We ran ωB97X-D3(BJ) on the pre-reaction complex of the gas-phase protolysis Pt(CH3O)F5 + CH3OH → Pt(CH3O)2F4 + HF (triplet) and found that its total Hirshfeld charge on the first reactant's atoms is -0.41 e and its net spin population on the first reactant's atoms is 1.01.